Calculated properties

1. O interstitial in amorphous InGaZnO4, at a site where it rests at charge 0 as a peroxide ion, with O bonded to Ga at 1.96 Å, Zn at 2.07 Å, In at 2.38 Å, and O bonded to Ga at 2.05 Å, Ga at 2.12 Å, In at 2.38 Å: HSE06 (relaxed in HSE06) (remark: a learned potential made the glass; not checked against measurements, and a related check on crystals missed; one site in one model; includes a lasting rearrangement of the glass) charge-state transition level (0/-) under the CBM 0.74 eV, charge-state transition level (-/2-) under the CBM 1.50 eV, charge-state transition level (0/2-) referenced to the VBM 1.61 eV, charge-state transition level (0/-) referenced to the VBM 1.99 eV, charge-state transition level (-/2-) referenced to the VBM 1.24 eV